Task: estimate the DFT-r2SCAN result for VWBC (space group Pmm2) (2 + 2 superlattice).
Answer: mean nearest-neighbour (NN) distance of boron for a coordination number of 6 2.083 Å